Simulation summary

CdCl₆CrTl (P312, no. 149), neutral vacant Cl site, 27-atom cell; PBEsol+DMFT; largest lasting moment of a d shell in the paramagnet: 3.978 μB; largest instantaneous moment of a d shell: 4.038 μB
CaIr₂Zr (P4/mmm, no. 123), (110) surface, 9.1 Å film; r²SCAN; work function: 3.78 eV
Cs₆P₂SSe₅ (Cm, no. 8); HSE; energy of mixing from Cs3PS3 and Cs3PSe3 in the R3m structure: 0.402 meV/atom
CMnN₂ (R3̄m, no. 166), O at the N position, 1 in 16; HSE (remark: doubtful: it includes the strain energy of another functional's geometry); substitution energy: 0.77 eV
AgRh₂Zr₂ (P4/mbm, no. 127), Hf at the Zr position, 1 in 12; HSE; substitution energy: -0.05 eV
SrRuO3 (C2221), Pb substituting for Sr (10-fold site), 1 in 8; vdW-DF; density of states within about 0.4 eV of the Fermi level: 0.605 states/eV per atom
O₃U (P2₁2₁2₁, no. 19), (100) surface, 13.0 Å film; r²SCAN; ionization potential: 7.18 eV
Bi₂MoO₆ (P4₂/mnm, no. 136), Sn at the Bi position, 25% Sn; r2SCAN+SOC (remark: doubtful: the moment doesn't fit the electron count, so bands are partly filled on this k-mesh); net spin moment of the cell: 0.850 μB; largest spin moment on one atom: 0.683 μB; largest orbital moment on one atom, in size: 0.011 μB